First-principles data

Calculations on ordered PbHf0.5Ti0.5O3 (space group No. 99) (+1% axial strain in the [001] direction) with MACE-MPA-0+D3(BJ) (machine-learned potential) yield an energy relative to the unstrained structure of 0.396 meV atom⁻¹ and a uniaxial stress σ (positive in tension) of 0.885 GPa.
With PBEsol, we obtain for O8 Si1 Sn6 (space group No. 186) (-1.6% equibiaxial strain in (0001)) an εzz (z normal to the (0001) plane) of 0.849 %.